DFT results

* HfTi7Zn4N4 (C2/m, no. 12), near configuration: r²SCAN shortest distance between the two Hf atoms 3.131 Å
* MgRuRhSi (F-43m, no. 216), Ga incorporated on the Si sublattice, 1-in-8 replacement: GGA-PBEsol density of states within about 0.4 eV of the Fermi level 0.454 states/eV per atom
* BiSb7O4S8 (I4mm, no. 107): r²SCAN+D3(BJ) volume 20 Å³ per atom
* Zr3PtPd2Al3 (P-62m, no. 189), (10-10) slab, 17.9 Å thick film: HSE calculated band gap 0.0 eV
* AuSn2Sb (R-3m, no. 166), (11-20) slab, 8.4 Å thick film: HISS (remark: doubtful: it includes the strain energy of another functional's geometry) surface energy 0.5 J/m²
* VWPt6 (P-6m2, no. 187), neutral vanadium on the Pt site (site 1 of 2), 24-atom supercell: r²SCAN mean outward shift of the defect site's first shell of neighbours -0.044 Å, largest shift of a host atom 0.098 Å
* Ga4TeSeS2 (Pm): rVV10 hole mass (harmonic mean over directions) 0.232 m_e, shear modulus (Hill average) 16.85 GPa, Young's modulus (Hill average) 42.43 GPa, Poisson's ratio (Hill average) 0.259
* ThCrS3 (Pnma, no. 62), (0 0 1) slab, 5.8 Å thick film: r²SCAN (remark: not the ground state) ionization potential 5.0 eV
* Zr2PdZn2 (P4/mbm, no. 127), neutral H in an interstitial position, 30-atom simulation cell, with respect to the elemental phases: WC (remark: doubtful: it includes the strain energy of another functional's geometry) defect formation energy -0.8 eV
* Hf2Zr2SiC2 (Cmcm): DFT-LDA (remark: doubtful: it includes the strain energy of another functional's geometry) energy of mixing from Zr4SiC2 and Hf4SiC2 in the Cmcm structure 23.46 meV/atom
* Ti4AgC3 (P63/mmc, no. 194), Cu incorporated on the Ag sublattice, doped with 25% copper: MGGAC density of states within about 0.4 eV of the Fermi level 0.425 states/eV per atom
* ZrS (I41md, no. 109), W incorporated on the Zr sublattice, 1-in-18 replacement: rev-vdW-DF2 (remark: doubtful: it includes the strain energy of another functional's geometry) substitution energy 4.1 eV